At the ωB97M-V/SMD//B3LYP-D4 with no outer waters level, [Zn(C$_{3}$H$_{4}$N$_{2}$)(OH)(H$_{2}$O)$_{3}$]⁺(aq) (trigonal bipyramidal, singlet, ligand bound by 1 ring N, protonated at ring N; ligand, in any protonation state: imidazole) shows a Zn-N(ring) bond order (Wiberg) of 0.19, a bond order between zinc and coordinated OH⁻ from Wiberg analysis of 0.25, a lowest Zn–O(H2O) WBI of 0.07 and a WBI_max(Zn–OH₂) of 0.10.
According to ωB97M-V/SMD//B3LYP-D4 with no outer waters, [Zn(C$_{6}$H$_{5}$N$_{3}$)(H$_{2}$O)$_{5}$]²⁺(aq) (octahedral, singlet, ligand bound by 1 ring N, protonated at ring N; ligand, in any protonation state: benzotriazole) has a Zn-N(ring) bond order (Wiberg) of 0.16, a lowest Zn–O(H2O) WBI of 0.10 and a WBI_max(Zn–OH₂) of 0.11.